Simulation summary

compound	symmetry	case	functional	remark	result
pyrite-type tin dioxide	Pa-3, cubic	V(Sn), under the most favorable growth conditions for the defect	r²SCAN with HSE06 band edges	further charges may be stable	energy of defect formation with the Fermi level at the gap centre 7.80 eV
Ni1.833Zn1.167V2O8	Cmce	random alloy	r²SCAN+U	-	mean abs. μ_spin in Ni spheres 1.68 Bohr magnetons
Ca3MgO4	Cmmm, orthorhombic	Tb(Ca), Wyckoff position 4f (0.25, 0.25, 0.5)	r²SCAN with HSE06 band edges	further charges may be stable	number of unpaired spins in the +1 charge state (4f electrons not counted) 0.00; number of unpaired spins in the 0 charge state (4f electrons not counted) 1
CaF2	Fm-3m	Al migration by the interstitial mechanism, fluorite-type, charge +3	DFT-r2SCAN	2 of the search's elastic bands or relaxations gave no result, which could hide a lower path	three-dimensional migration energy 1.90 eV
(110) Zn3BeS4 surface	P-43m, cubic	terminated by S over 2 Zn, from the bulk band edges	DFT-HSE06	-	ionization potential (IP) 6.77 eV
InAl2P3	Cc, monoclinic	P(In)	r²SCAN with HSE06 band edges	further charges may be stable	zero-phonon energy for electron capture at a centre of charge +2 1.29 eV; structural relaxation energy after a defect of charge +2 captures an electron 0.36 eV; average phonon energy ⟨ħω⟩ for electron trapping at a defect of charge +2 36 meV; lower-bound estimate of the Huang–Rhys parameter S for electron trapping in charge state +2 10.0; classical barrier for nonradiative electron capture in the +2 charge state 0.60 eV; emission maximum assuming radiative electron capture by a center of charge +2 0.93 eV
SnVO2	R-3m	(01-12) surface, ending in O over SnV	DFT-r2SCAN	-	surface energy σ 0.61 J m⁻²
LaInF6	Fm-3m	(210) surface, ending in F over F and LaInF2, from the bulk band edges	DFT-HSE06	-	ionization potential (IP) 10.52 eV
neptunium tetrabromide	C2/m, monoclinic	-	r²SCAN+rVV10	-	net magnetization 0.21 T
Sb2TeSe2	R3m, rhombohedral	single Sb ↔ Te site swap, charge: 0	r²SCAN+rVV10	-	close anti-site pair energy 0.97 eV
(001) yttrium sulfide surface	Pnma, orthorhombic	terminated by Y over S, from the bulk band edges	DFT-HSE06	-	E_vac − E_CBM 3.52 eV
Ag3NbSe2S2	Cmm2, orthorhombic	N(S)	DD-RSH-CAM	further charges may be stable	acceptor level (0/-) above E_v 0.92 eV; acceptor level (0/-) below E_c 2.06 eV